First-principles data

ωB97X-D3(BJ) predicts that the reaction CuI(g) + SiH2Cl2(g) → Cu(SiHCl2)(g) + HI(g) has a length of the reacting Cu–I bond in the first reactant of 2.37 Å, a Mayer's bond order for the reacting copper-iodine bond in the first-listed reactant of 1.04, a Hirshfeld atomic charge on copper in reactant 1 of 0.36 e, a length of the hydrogen–silicon bond that reacts in the second reactant of 1.47 Å and a MBO of the reacting H–Si bond in reactant 2 of 0.94.